Calculated properties

* α-quartz SiO2 (P3_221), C_{Si}, total magnetic moment 1 μB for q = +1 and 0 μB for q = 0: DD-r2SCAN (remark: one vibration describes it poorly; such values missed their lab check) S (q = +1, from the q = 0 geometry) 81, 1D effective phonon energy ħΩ, charge +1, +1/0 CCD 28 meV, S (q = 0, from the q = +1 geometry) 42, 1D effective phonon energy ħΩ, charge 0, +1/0 CCD 70 meV, emission linewidth at 0 K for electron capture by the +1 charge state 0.54 eV